Crystal; Space group; Case; Theory; Lowest ω_opt(Γ) (< 0 if imaginary) [cm^-1]
PdAuCu2In8; I4/mmm; -; DFT-HSE06; 65.37
TiPt2Al; P4/mmm; (001) plane strained biaxially by -1%; DFT-HSE06; 80.24